a learned potential, harmonic, on a structure that the potential relaxed and DFT didn't predicts that Zr$_4$ZnCa$_{23}$O$_{32}$ (Amm2, #38) (element: Zn) has a minimum optical mode frequency at Γ from a machine-learning force field (MLFF, imaginary modes negative) of 64 cm⁻¹, a MLIP highest zone-center phonon frequency without the non-analytical correction of 626 cm⁻¹, a lowest vibrational wavenumber among modes that double the unit cell (machine-learned force field, negative when imaginary) of 52 cm⁻¹, a frequency of the most unstable phonon mode with a machine-learned interatomic potential (negative, or 0 if all modes are stable) of 0 cm⁻¹, a phonon ω$_{max}$ (MLIP) of 656 cm⁻¹ and an average vibrational frequency calculated with a machine-learned force field of 318 cm⁻¹.
r2SCAN meta-GGA gives KCu$_4$P$_3$O$_{12}$ (P$\bar{1}$, #2) a compression modulus of 81 GPa.